Calculated properties

MACE-MPA-0 (machine-learned potential) gives ordered Sn₀.₅Ge₀.₅O₂ (space group Pmmm) (+4.5% strain along [100], no Poisson relaxation) a lowest optical phonon at the zone centre (negative if imaginary) of 90.01 cm⁻¹. r²SCAN gives Ba₃Sr₃Te₂Se₄ (space group C2) a lowest optical phonon at the zone centre (negative if imaginary) of 59.03 cm⁻¹, a mean electronic relative permittivity of 4.953 and a long-wavelength refractive index (mean over directions) of 2.225. GGA-PBEsol gives LaAgTe (space group P4/nmm) (-0.75% uniaxial deformation along [100]) a lowest optical phonon at the zone centre (negative if imaginary) of 34.44 cm⁻¹. r²SCAN predicts that K₂Ag₂ThS₄ (space group C2/m) (+0.8% uniaxial deformation along [100]) has a lowest optical phonon at the zone centre (negative if imaginary) of 56.64 cm⁻¹. PET-OMat-S (machine-learned potential) predicts that AgCu₂Br₄ (space group I4̄) has a lowest optical phonon at the zone centre (negative if imaginary) of 35.38 cm⁻¹. GGA-PBEsol gives CdSn₂Se₂Te (space group P3m1) a lowest optical phonon at the zone centre (negative if imaginary) of 55.43 cm⁻¹. MACE-MPA-0+D3(BJ) (machine-learned potential) gives Ag₂GaBO₄ (space group I4̄) (biaxially strained by +0.75% in the (001) plane) a lowest optical phonon at the zone centre (negative if imaginary) of 64.91 cm⁻¹. rVV10 predicts that LiMn3S4F2 (space group P-3m1) (+2% uniaxial strain along [11-20], other dimensions held) has a lowest optical phonon at the zone centre (negative if imaginary) of 26.95 cm⁻¹. LDA gives SiSSe (space group Ima2) (at 8 GPa) a lowest optical phonon at the zone centre (negative if imaginary) of 111.3 cm⁻¹. GGA-PBEsol predicts that PbO₂ (space group C2/m) (P = 3 GPa) has a lowest optical phonon at the zone centre (negative if imaginary) of 73.95 cm⁻¹. GGA-PBEsol predicts that CuAgIn2Se2Te2 (space group P1) has a lowest optical phonon at the zone centre (negative if imaginary) of 40.08 cm⁻¹. optB88-vdW predicts that 3R-NbS₂ (space group R3m) (biaxially strained by -1% in the (0001) plane) has a lowest optical phonon at the zone centre (negative if imaginary) of 211.0 cm⁻¹. r²SCAN gives Cu₅Sn (space group C2/m) (constrained to the Pt₅Sn lattice) a lowest optical phonon at the zone centre (negative if imaginary) of 13.05 cm⁻¹. GGA-PBEsol gives CaLaAuGa (space group F4̄3m) a lowest optical phonon at the zone centre (negative if imaginary) of 61.47 cm⁻¹. PET-OMat-S (machine-learned potential) predicts that In4PAsSb2 (space group Pmm2) has a lowest optical phonon at the zone centre (negative if imaginary) of 33.90 cm⁻¹, a mean lattice thermal conductivity at 300 K of 7.957 W/(m K) and a mean lattice thermal conductivity at 300 K with a single isotope of each element of 7.981 W/(m K). GGA-PBEsol predicts that Ga₃AlP₂Sb₂ (space group R3m) (+2.4% uniaxial deformation along [112̄0]) has a lowest optical phonon at the zone centre (negative if imaginary) of 38.51 cm⁻¹.